CoZrHf2 [Cmcm] / DFT (r2SCAN) / plasma frequency: 2.49 eV / rms Fermi velocity: 2.01 ×10⁵ m/s / resistivity times mean free path: 17.6 ×10⁻¹⁶ Ω m² / lowest plasma frequency: 1.66 eV / highest plasma frequency: 3.33 eV / resistivity times mean free path along best axis: 10.9 ×10⁻¹⁶ Ω m²
CrGaBiO6 [P4_2nm] / DFT (r2SCAN) / mean spins with what they induce (Cr): 2 μB